Computed values

With RPBE molecular dynamics, we obtain for one impact of a neutral 25 eV C atom on clean monoclinic HfO2(-111) surface (incident along the normal, aimed at a point 0.1 Å from the highest Hf atom, on a line that passes 1.69 Å from O at the top and 0.10 Å from Hf 0.9 Å below the top, slab at 0 K) (remark: not checked against measurements; one trajectory, not a mean) a number of the slab's bonds left broken (between the atoms that remain, after relaxing) of 0.00.